DFT results

formula, symmetry, case, theory, remark, work function [eV]
ZnNi, -, "(110) surface slab, approximately 8 Å thick", DFT (PBE), -, 4.48
ZrTe2, "P-3m1, No. 164", "2D form, 1-layer-thick film", PBE+D3(BJ), -, 4.84
SnTiSe4, "C2/m, No. 12", "2D form, 3-layer", PBE+D3(BJ), -, 5.70
InSbSe3, -, "substitutional phosphorus impurity at the selenium site (P_Se) (next to 3 Sb) in a sheet, 8.33% P substitution", DFT (PBE), doubtful, 5.60